Computed values

interstitial O in amorphous InGaZnO4, at a site where it rests at charge 0 as a peroxide ion, with O bonded to Ga at 1.94 Å, Ga at 2.32 Å, and O bonded to Ga at 1.89 Å, Zn at 2.27 Å, Zn at 2.36 Å, Fermi level at the conduction band minimum, against ½O2
functional: HSE06 (relaxed in HSE06)
remark: a learned potential made the glass; not checked against measurements, and a related check on crystals missed; one site in one model
energy of formation for charge state 0: 1.13 eV
energy of formation for charge state -1: 0.52 eV
energy of formation for charge state -2: -1.18 eV

cyclo-C(CHCH)CHCHCHCH adsorption structure on Ru(10-11)
functional: optB88-vdW//rev-vdW-DF2
remark: the same calculation in rev-vdW-DF2 missed its lab check
formation energy w.r.t. CH4(g) + H2(g): 5.14 eV

MeCp adsorbed on Al/Sc-terminated Al3Sc(111)
functional: optB88-vdW//rev-vdW-DF2
remark: the same calculation in rev-vdW-DF2 missed its lab check
formation energy w.r.t. CH4(g) + H2(g): 4.81 eV

MoH(ads) on Mo(110)
functional: r2SCAN+rVV10//rev-vdW-DF2
remark: the same calculation in rev-vdW-DF2 missed its lab check
formation energy using bulk molybdenum and the gas-phase H2 molecule as references: 0.53 eV